DFT results

1. SrFeF$_{6}$ [R$\bar{3}$m, No. 166]: r2SCAN+U (remark: has imaginary modes) frequency of the most unstable phonon mode -419 cm^-1
2. Hf(SeO$_{4}$)$_{2}$ [P$\bar{3}$m1, No. 164]: r2SCAN+rVV10 (remark: has imaginary modes) frequency of the most unstable phonon mode -50 cm^-1, ω$_{max}$ 1064 cm^-1, highest LO phonon frequency at Γ 1054 cm^-1
3. Ag$_{2}$FeF$_{6}$ [C2/m, No. 12]: r2SCAN+U (remark: has imaginary modes) frequency of the most unstable phonon mode -57 cm^-1
4. AlCrF5 [Immm]: r2SCAN+U (remark: has imaginary modes) frequency of the most unstable phonon mode -141 cm^-1, ω$_{max}$ 791 cm^-1, highest LO phonon frequency at Γ 791 cm^-1